DFT results

compound  space group  method  remark  harmonic average of the effective mass of holes over crystal directions [m0]
Ba4Te3O  Pm-3m  r²SCAN+D3(BJ)  -  1.369
trigonal Cu2ThBr6  P-31m  rVV10  doubtful  1.730
SrZnGeS$_{4}$  I$\bar{4}$  vdW-DF-cx  -  0.936
MgCdO$_{2}$  R3m  HSE  doubtful  0.955